Calculated properties

According to ωB97X-D3(BJ), gaseous Ru(OMe)3⁺ (triplet, cation of: trimethoxoruthenium) has a Hirshfeld atomic charge of Ru of 0.84 e, a lowest Hirshfeld charge on a single methoxo ligand of 0.04 e, a maximum Hirshfeld charge among the OMe ligands of 0.06 e, a Hirshfeld spin on Ru of 1.51, a min. Hirshfeld spin population of one OCH3 group of 0.14 and a maximum Hirshfeld spin population on a single methoxide ligand of 0.17.